DFT results

compound  symmetry  case  functional  cluster-expansion ordering energy based on a machine-learned interatomic potential [meV/atom]
Li<sub>2</sub>Zn<sub>2</sub>W<sub>2</sub>O<sub>9</sub>  P-3c1  pair: Li Zn  PET-MAD, in a cluster expansion on structures that the potential relaxed and DFT didn't  5